Calculations on Ga4Co2Fe in I4/mmm with GGA-PBEsol (remark: doubtful: two programs disagree under PBEsol) yield an electronic density of states near the Fermi level (within about 0.4 eV) of 0.520 states/eV per atom.

With HSE, we obtain for Zn_{As} in BiSr5As2 in Fmmm (1/8 substitution) an electronic density of states near the Fermi level (within about 0.4 eV) of 0.333 states/eV per atom.

With HSE, we obtain for NbRh5Si in P4/mmm an electronic density of states near the Fermi level (within about 0.4 eV) of 0.504 states/eV per atom.

Calculations on Co substituting for Ni (next to 3 Ge and 3 Si) in Pt4Ni4Ge5Si3 in Cm (1 in 8) with AM05 yield an electronic density of states near the Fermi level (within about 0.4 eV) of 0.329 states/eV per atom.

With WC, we obtain for Si_{Ge} (next to 3 Pd) in CuPdLa2Ge2 in P-6m2 (25% Si-doped) an electronic density of states near the Fermi level (within about 0.4 eV) of 0.666 states/eV per atom.

Calculations on Sb_{Bi} in BiNb3 in Pm-3n (1/8 substitution) with GGA-PBEsol yield an electronic density of states near the Fermi level (within about 0.4 eV) of 0.666 states/eV per atom.

With r²SCAN, we obtain for Mo4Nb in I4/m an electronic density of states near the Fermi level (within about 0.4 eV) of 0.508 states/eV per atom.

Calculations on Sn_{Pt} in L12 PtFe3 in Pm-3m (1/8 substitution) with r²SCAN yield an electronic density of states near the Fermi level (within about 0.4 eV) of 0.823 states/eV per atom, a spin polarization around the Fermi energy of -69.84 % and a maximum local spin moment of 2.916 μ_B.